Compound & Space group & System & Theory & Remark & Formation energy [eV] \\
\hline
LiZnBO$_3$ & P$\bar{1}$ & Li$_{\mathrm{Zn}}^{×}$ (3-fold site), 48-atom supercell, elemental reference states & r²SCAN-L & doubtful: it includes the strain energy of another functional's geometry & 0.45 \\
ordered Ge$_{0.2}$Si$_{0.8}$O$_2$ & F222 & v$_{\mathrm{Si}}^{×}$, 30-atom supercell, elemental reference states & SCAN & doubtful: it includes the strain energy of another functional's geometry & 14.17 \\